{"compound": "trigonal Bi₃Sb₃Te₄Se₂", "space_group": "P3m1", "system": "neutral Sb interstitial (Sbᵢ), 36-site supercell", "method": "PBE+D3(BJ)", "largest shift of a host atom [Å]": 2.623}
{"compound": "monoclinic ordered Mg₀.₅Zn₀.₅O", "space_group": "Cm", "system": "neutral interstitial Cu (Cuᵢ), 32-site supercell", "method": "DFT-PBE", "largest shift of a host atom [Å]": 0.652}
{"compound": "InAlCTe", "space_group": "R3m", "system": "neutral In interstitial, 28-atom cell", "method": "DFT-PBEsol", "largest shift of a host atom [Å]": 0.289}
{"compound": "orthorhombic OsB2", "space_group": "Pmmn", "system": "neutral B interstitial, 24-atom cell", "method": "DFT-PBEsol", "largest shift of a host atom [Å]": 0.171}
{"compound": "antiperovskite Na₃OCl", "system": "neutral interstitial Li (Liᵢ), 35-site supercell", "method": "DFT (LDA)", "largest shift of a host atom [Å]": 0.570}
{"compound": "CaWO4", "space_group": "I41/a", "system": "neutral H interstitial, 24-atom cell", "method": "DFT-PBE", "largest shift of a host atom [Å]": 0.497}
{"compound": "trigonal In₅AlN₆", "space_group": "P3m1", "system": "neutral Al interstitial (Alᵢ), 36-site supercell", "method": "DFT-PBEsol", "largest shift of a host atom [Å]": 1.925}
{"compound": "Cd4Hg2S3Se3", "space_group": "P3m1", "system": "neutral Li interstitial, 36-atom cell", "method": "DFT (r2SCAN)", "largest shift of a host atom [Å]": 0.146}
{"compound": "PbSb2O6-type strontium metaantimonate", "space_group": "P3̄1m", "system": "neutral O interstitial (Oᵢ), 27-site supercell", "method": "DFT-PBE", "largest shift of a host atom [Å]": 0.868}
{"compound": "HfZr2Nb3N6", "space_group": "Pm", "system": "neutral H interstitial, 24-atom cell", "method": "DFT-PBEsol", "largest shift of a host atom [Å]": 0.020}
{"compound": "B20 cobalt monosilicide", "space_group": "P2₁3", "system": "neutral interstitial N (Nᵢ), 32-site supercell", "method": "DFT-PBE", "largest shift of a host atom [Å]": 0.394}
{"compound": "hexagonal manganese diboride", "space_group": "P6/mmm", "system": "neutral interstitial N (Nᵢ), 24-site supercell", "method": "DFT-PBE", "remark": "not the ground state", "largest shift of a host atom [Å]": 0.391}